- lead zirconate titanate 50/50 (#160), Sr_Ti: DFT (r2SCAN) (remark: this charge state isn't settled) nearest-neighbour Sr–O distance, charge state +2 2.26 Å, magnitude of the Sr displacement from its lattice site for defect charge +2 0.09 Å, nearest-neighbour Sr–O distance, charge state -2 2.27 Å, magnitude of the Sr displacement from its lattice site for defect charge -2 0.09 Å